First-principles data

* Ba2Pd4AuGe3 (space group P-4m2), Cu replacing Au (Cu_{Au}), site fraction 1/4: HSE06 hybrid DFT ΔE_sub 0.3 eV
* Y3AsTe2 (space group P-3m1), Zr replacing Y (Zr_{Y}) (next to 3 As and 3 Te), site fraction 1/12: DFT (PBEsol) ΔE_sub 1.4 eV
* Ca2GeS4 (space group P21), N substituting for S (site 3 of 4), 1 in 16: DFT (PBEsol) ΔE_sub 3.0 eV
* 3R graphite (carbon), Cl substitutional (Cl_{C}), site fraction 1/50: PET-OMat-S (machine-learned potential) (remark: doubtful: it includes the strain energy of another functional's geometry) ΔE_sub 7.2 eV
* In3Al3As4Sb2 (space group Cm), Pb replacing In (Pb_{In}) (next to 2 As and 2 Sb), site fraction 1/9: PET-OMat-S (machine-learned potential) ΔE_sub 0.9 eV
* Zr2MoGe2 (space group P4/mbm), Hf replacing Zr (Hf_{Zr}), site fraction 1/12: r2SCAN meta-GGA ΔE_sub 0.2 eV
* CuIn2AsSe2 (space group I-4m2), Br replacing Se (Br_{Se}), site fraction 1/10: DFT-LDA (remark: doubtful: it includes the strain energy of another functional's geometry) ΔE_sub 0.3 eV
* SnGe (space group P-4m2), Sb substituting for Ge (next to 2 Ge and 2 Sn), 1 in 16: HSE06 hybrid DFT ΔE_sub 0.3 eV
* Hg2GeTe4 (space group I-4), Al replacing Hg (Al_{Hg}) (site 2 of 2), site fraction 1/10: HSE06 hybrid DFT (remark: doubtful: it includes the strain energy of another functional's geometry) ΔE_sub -0.3 eV
* MgY2HfO6 (space group P21/c), N replacing O (N_{O}) (site 3 of 3), site fraction 1/24: SevenNet-0+D3(BJ) (machine-learned potential) ΔE_sub 4.7 eV
* Cu2Al3 (space group P-3m1), Si replacing Al (Si_{Al}) (6-fold site), site fraction 1/18: r²SCAN+SOC ΔE_sub 1.1 eV
* D03 Cu3Al, Mg replacing Cu (Mg_{Cu}) (next to 4 Al and 4 Cu), site fraction 1/24: DFT (PBEsol) ΔE_sub 0.7 eV
* As2Se3 (arsenic triselenide) (space group C2/m), Ir replacing As (Ir_{As}) (3-fold site), site fraction 1/12: rVV10 ΔE_sub 0.6 eV
* Hf8CN4 (space group R-3m), As replacing N (As_{N}) (site 2 of 2), site fraction 1/8: r2SCAN meta-GGA (remark: doubtful) ΔE_sub 4.1 eV
* YSc2Pd4Zn (space group R-3m), La replacing Y (La_{Y}), site fraction 1/4: PET-OMAD-S (machine-learned potential) ΔE_sub 0.4 eV
* NbMo3Se7Te (space group P1), Sc substituting for Mo (next to 5 Se and 1 Te), 1 in 6: r²SCAN+D3(BJ) ΔE_sub -0.4 eV
* beta-TaNO (space group P21/c), Sb replacing N (Sb_{N}), site fraction 1/16: HSE06 hybrid DFT ΔE_sub 9.7 eV
* KClF6 (space group R-3), Se replacing Cl (Se_{Cl}), site fraction 1/4: DFT-LDA (remark: doubtful: it includes the strain energy of another functional's geometry) ΔE_sub -3.9 eV
* stannite copper zinc germanium selenide, In replacing Zn (In_{Zn}), site fraction 1/4: DFT-LDA (remark: doubtful: it includes the strain energy of another functional's geometry) ΔE_sub 0.7 eV
* CdC4N2H4Cl2 (space group C2/m), Br substituting for Cl, 1 in 4: DFT (PBEsol) ΔE_sub 0.2 eV
* HfWSi (space group Pnma), Bi replacing Si (Bi_{Si}), site fraction 1/8: DFT-LDA (remark: doubtful: it includes the strain energy of another functional's geometry) ΔE_sub 4.0 eV
* Y4BiAs2Se (space group P2/m), Zr replacing Y (Zr_{Y}) (next to 3 As, 2 Bi and 1 Se), site fraction 1/16: DFT (PBEsol) ΔE_sub 1.2 eV
* PtSSe (space group R-3m), Rh replacing Pt (Rh_{Pt}), site fraction 1/8: HSE06+D3(BJ) (remark: doubtful: it includes the strain energy of another functional's geometry) ΔE_sub -0.4 eV
* Pt2Te (space group P63/mmc), P replacing Te (P_{Te}), site fraction 1/8: MACE-MPA-0 (machine-learned potential) ΔE_sub -0.3 eV
* Sc3In5 (space group Cmmm), Al substituting for In (site 3 of 3), 1 in 20: DFT (PBEsol) ΔE_sub 0.1 eV
* CuNb2O6 (space group P-1), Au substituting for Cu, 1 in 4: DFT (PBEsol) (remark: not the ground state) ΔE_sub 1.2 eV
* Ba3Mn2WO9 (space group P-3m1), Pt replacing Mn (Pt_{Mn}), site fraction 1/4: DFT (PBEsol) ΔE_sub 3.9 eV
* Ga2TeSe (space group P-6m2), As replacing Te (As_{Te}), site fraction 1/8: PET-OMat-S+D3(BJ) (machine-learned potential) ΔE_sub 0.7 eV
* NaBa3TaO6 (space group R-3c), Ge replacing Ta (Ge_{Ta}), site fraction 1/4: PET-OMat-S (machine-learned potential) ΔE_sub 5.9 eV
* Ba2ScRuO6 (space group Fm-3m), Eu replacing Ba (Eu_{Ba}), site fraction 1/6: HSE06 hybrid DFT (remark: not the ground state) ΔE_sub 0.1 eV
* YCo2In (space group Pmma), Al replacing In (Al_{In}), site fraction 1/8: r²SCAN+rVV10 (remark: doubtful: it includes the strain energy of another functional's geometry) ΔE_sub 0.1 eV
* In3Ga2AlSb6 (space group Pm), As replacing Sb (As_{Sb}) (next to 1 Ga and 3 In), site fraction 1/12: DFT-LDA (remark: doubtful: it includes the strain energy of another functional's geometry) ΔE_sub -0.2 eV